We ran SevenNet-l3i5 (machine-learned potential) on SrCePdO4 (I4mm, No. 107) and found that its lowest optical-branch frequency at the BZ center (negative for an imaginary mode) is -138.3 1/cm.
When cesium hexabromoselenate (Fm-3m, No. 225) is calculated with r2SCAN+D3(BJ)-ATM, the lowest optical-branch frequency at the BZ center (negative for an imaginary mode) is 42.06 1/cm, the mean high-frequency relative permittivity is 4.106, the long-wavelength index of refraction (isotropic average) is 2.026 and the signed birefringence (nε − nω) is 0.000.
We ran PET-OMAD-S+D3(BJ) (machine-learned potential) on rhombohedral lanthanum gallate (R-3c, No. 167) (+2.4% (0001) biaxial strain, out-of-plane dimension fixed) and found that its lowest optical-branch frequency at the BZ center (negative for an imaginary mode) is 43.21 1/cm.
When AlCu (P4/mmm, No. 123) (under biaxial strain of +2.25% in the (001) plane) is calculated with PBE+D3, the lowest optical-branch frequency at the BZ center (negative for an imaginary mode) is 237.8 1/cm.
When HfVO4 (R-3m) is calculated with MACE-MPA-0 (machine-learned potential), the lowest optical-branch frequency at the BZ center (negative for an imaginary mode) is 94.82 1/cm.
When InGa2N3 (I-4m2) (+2% biaxial strain in the (001) plane) is calculated with GGA-PBEsol, the lowest optical-branch frequency at the BZ center (negative for an imaginary mode) is 126.4 1/cm.
We ran SevenNet-l3i5 (machine-learned potential) on MnTiN2 (P63/mmc, No. 194) (remark: not the ground state) and found that its lowest optical-branch frequency at the BZ center (negative for an imaginary mode) is 82.25 1/cm.
We ran GGA-PBEsol on CdHg2Se3 (P3m1, No. 156) and found that its lowest optical-branch frequency at the BZ center (negative for an imaginary mode) is 21.21 1/cm.
When dhcp Al (P63/mmc) (+0.75% shear strain between [1-100] and [11-20]) is calculated with GGA-PBE, the lowest optical-branch frequency at the BZ center (negative for an imaginary mode) is 79.68 1/cm.
When 1T-hafnium disulfide (P-3m1, No. 164) (-1% axial strain in the [11-20] direction) is calculated with PBE+D3(BJ), the lowest optical-branch frequency at the BZ center (negative for an imaginary mode) is 151.6 1/cm.
When Ca2ZrTiO6 (P4/mmm, No. 123) is calculated with GGA-PBEsol, the lowest optical-branch frequency at the BZ center (negative for an imaginary mode) is -210.3 1/cm.
We ran rVV10 on CrNbS4 (P-6m2) (at 8 GPa) (remark: doubtful) and found that its lowest optical-branch frequency at the BZ center (negative for an imaginary mode) is 42.55 1/cm.